{"formula": "CuPt-ordered AlInP2", "case": "at 3 GPa", "measured": "Al0.5In0.5P (alloy, F-43m): smallest direct gap 2.61 eV (film, 6e+17 carriers per cm³, p-type cladding layer in laser structure, photoreflectance)", "xc": "hybrid DFT (HSE06)", "theoretical energy gap [eV]": 1.98}
{"formula": "HgZn2AsI3", "sg": "Pm", "xc": "PET-OMAD-S (machine-learned potential)", "remark": "without LO-TO splitting", "highest optical phonon frequency at Γ [1/cm]": 256}
{"formula": "Rh2LaP2", "sg": "I4/mmm", "xc": "SCAN", "density of states N(E) averaged over approximately EF ± 0.2 eV [states/eV per atom]": 0.690}
{"formula": "Ba2CoAuN", "sg": "P4/mmm", "case": "at 4.5 GPa", "xc": "DFT (r2SCAN)", "cell volume per atom [Å³/atom]": 22.0}
{"formula": "In2BP3", "sg": "I-4m2", "case": "-0.5% isotropic strain within the (001) plane", "xc": "hybrid DFT (HSE06)", "theoretical energy gap [eV]": 1.08}
{"formula": "Sc2PBi", "sg": "P63/mmc", "xc": "hybrid DFT (HSE06)", "lowest ω_opt(Γ) (< 0 if imaginary) [1/cm]": 60.26}
{"formula": "VTaSe5", "sg": "P-1", "xc": "DFT (PBEsol)", "density of states N(E) averaged over approximately EF ± 0.4 eV [states/eV per atom]": 0.573}
{"formula": "InIrLaCa", "sg": "Amm2", "xc": "hybrid DFT (HSE06)", "theoretical energy gap [eV]": 0.00}